Computed values

Al5InN2P4 (Pm) by PBE0 => calculated band gap 2.05 eV
CdMgZn2Se2Te2 (Cmm2) by DFT (PBE) => mean distance from Mg to its 4 nearest neighbours 2.697 Å
TaNbO5 (Pmn21) by DFT (PBEsol) => calculated smallest direct gap 2.718 eV
zircon-type ZrSiO4, (110) slab, t_film = 7.0 Å by DFT (r2SCAN) => ionization potential 8.10 eV
InAl2P2As (Imm2), (100) surface, 6.0 Å film by DFT (PBE) => electron affinity 5.01 eV
MnSe (R-3m) by DFT (PBEsol) => lattice constant a 3.750 Å, lattice constant c 9.146 Å
Hf2TiCN2 (P3m1) by rev-vdW-DF2 => density of states within about 0.2 eV of the Fermi level 0.300 states/eV per atom
SnGeSi4O12 (C2) by MACE-MPA-0 (machine-learned potential) => volume 14.3 Å³/atom
tetragonal SrHfO3 (I4/mcm) by PET-OMAD-S (machine-learned potential) => volume 13.4 Å³/atom
Fe2S3 (R-3c) by DFT (PBE) => lattice constant a 5.852 Å, lattice constant c 14.05 Å, density 4.972 g/cm³, mean distance to the nearest neighbour 2.257 Å, shortest distance between two atoms 2.257 Å [measured: Fe2S3 (cubic): density = 4.246 g/cm³]
Ge2BiSbTe5 (Cm), (010) slab, t_film = 9.1 Å by DFT (PBEsol) => surface energy 0.27 J/m2
MgZnSn2O6 (R3) by rigid-ion Morse (force field) => shear modulus (Hill average) 76.50 GPa, Young's modulus (Hill average) 197.7 GPa, highest zone-centre vibration of the computed cell 768.2 cm⁻¹, energy of mixing from ZnSnO3 and MgSnO3 in the R32 structure -0.234 meV/atom, Poisson's ratio (Hill average) 0.292, longitudinal speed of sound in a polycrystal 6.456 km/s